Simulation summary

GaSb (F-43m, cubic), in shear on (111) along [11-2], other stresses relaxed | HSE06 on r2SCAN geometries (remark: the same calculation in r2SCAN missed its lab check; a rough estimate, from a coarse k-mesh) | estimated ideal shear strength (ISS) at the peak strain from r2SCAN 4.42 GPa
dissociation of adsorbed CH3OH to adsorbed CH3O and H on Ru(0001) with 2.5 preadsorbed acetylacetonate ligands per nm², 1.59 nm² cell, acac: acetylacetonate | harmonic transition-state theory on RPBE//rev-vdW-DF2 (remark: any barrier to entering the layer is left out) | log10(sr) at 300 °C, with sr the reactive sticking coefficient without blocking by the layer -16.9
O vacancy holding one H in amorphous Sn-Zn oxide (Sn:Zn = 1:1), mean over sites | r²SCAN (remark: a learned potential made the glass; not checked against measurements; leaves out levels buried in the valence band, so may be too shallow; some of its traps are shallow in r2SCAN, and may ionise in a larger cell) | Ed − EC (filled KS defect level), q = -1 -0.29 eV
low-density a-InGaZnO4 model with ρ = 5.24 g·cm⁻³, O atom (neighbours Ga at 1.83 Å (which has 4 O), Zn at 1.90 Å (3 O), In at 2.08 Å (6 O); 2.93 Å from the defect) at an O vacancy (charge 0; the missing O was bonded to 2 Ga and 2 Zn; nearest metals Ga at 1.5 Å, Ga at 1.6 Å, Zn at 2.5 Å, Zn at 3.3 Å and Zn at 3.6 Å), 1 eV broadening, energy scale calibrated to ZnO's measured peak | LAK with a full core hole on r2SCAN geometries (remark: such values missed their lab check; a learned potential made the glass) | oxygen K-edge photoabsorption onset (defined by σ reaching 0.25 Mb) 531.71 eV | O K-edge XAS intensity-weighted average energy (IWAE, 528–548 eV) 538.60 eV | E_peak (O K-edge XAS, peak 1 of 2) 534.2 eV | E_peak (O K-edge XAS, 2nd of 2 peaks) 538.0 eV